DFT results

| Formula | Symmetry | System | Method | Nearest-neighbour distance d<sub>NN</sub> of Re (neighbour: S), charge +1 [Å] | Displacement of Re from the lattice site in charge state +1 [Å] | Nearest-neighbour distance d<sub>NN</sub> of Re (neighbour: S), charge 0 [Å] | Displacement of Re from the lattice site in charge state 0 [Å] | Nearest-neighbour distance d<sub>NN</sub> of Re (neighbour: S), charge -1 [Å] | Displacement of Re from the lattice site in charge state -1 [Å] |
|---|---|---|---|---|---|---|---|---|---|
| triclinic Ge<sub>4</sub>Se<sub>3</sub>S | #2 | Re<sub>Ge</sub>, ordered alloy, Wyckoff 2i, site coordination 1 S + 2 Se, d<sub>avg</sub> = 2.53 Å | r2SCAN+rVV10 | 2.39 | 0.88 | 2.41 | 0.94 | 2.47 | 0.92 |